Calculated properties

crystal  system  theory  remark  result
Ru(CH2CHCHCH) adsorbed on the Ru(0001) surface  -  RPBE//rev-vdW-DF2  the same calculation in rev-vdW-DF2 missed its lab check  formation energy (against Ru(s), CH4(g) and H2(g)) 5.53 eV
interstitial Cl in amorphous InGaZnO4 (cooled at 3 K/ps)  at a site where it rests at charge -1 as a chloride ion, with Cl bonded to Zn at 2.56 Å, In at 2.62 Å, In at 3.00 Å, Fermi level at the conduction band minimum, against ½Cl2  r2SCAN  a learned potential made the glass; not checked against measurements; one site in one model  formation energy (charge -1) -0.57 eV
CCC adsorbed on the Rh(111) surface  -  r2SCAN+rVV10//rev-vdW-DF2  the same calculation in rev-vdW-DF2 missed its lab check; the slab's lower magnetic state isn't used  formation energy (against CH4(g) and H2(g)) 5.47 eV
Al(CH3)I adsorbed on Mo(111)  -  rev-vdW-DF2  this method missed its lab check; some starts fell apart, so it may be short-lived  formation energy (against Al(s), CH4(g), HI(g) and H2(g)) -3.24 eV